Q: What does r2SCAN give for FeCoNiGa (space group F-43m)?
A: The highest magnetic moment on any atom is 3.14 μB, the saturation magnetic polarisation J_s is 1.34 T, the absolute value of the spin polarization at E_F is 37 % and the energy gain of the FM state over the most stable alternative spin configuration is 94.8 meV per magnetic atom.

Task: estimate the r²SCAN+rVV10 result for NaGe30MoTe32 (space group R3m) (remark: the magnetic order is undecided).
Answer: highest magnetic moment on any atom 2.20 μB, saturation magnetic polarisation J_s 0.02 T and energy gain of the FM state over the most stable alternative spin configuration 1 meV per magnetic atom

Q: What does r²SCAN+U+rVV10 give for Sm2CoHfO6 (space group P21/c) (remark: 4f moments left out)?
A: The highest magnetic moment on any atom is 2.63 μB, the saturation magnetic polarisation J_s is 0.00 T and the energy gain of the FM state over the most stable alternative spin configuration is -2 meV per magnetic atom.

Task: estimate the r²SCAN+U result for Y6GeV5O24 (space group I-4m2) (remark: the magnetic order is undecided).
Answer: highest magnetic moment on any atom 0.16 μB, saturation magnetic polarisation J_s 0.02 T and energy gain of the FM state over the most stable alternative spin configuration 0.0 meV per magnetic atom